First-principles data

crystal; space group; functional; conduction-band effective mass [m₀]
Fr5CuO2S; P4/mmm, No. 123; r2SCAN+D3(BJ)-ATM; 0.44
CuAgAl2Se2Te2; P1, No. 1; GGA-PBEsol; 0.11